BaSrRh4Ge2As2 (Amm2)
functional: revTPSS
remark: doubtful: it includes the strain energy of another functional's geometry
energy of mixing from BaRh2GeAs and SrRh2GeAs in the I4mm structure: 11.84 meV/atom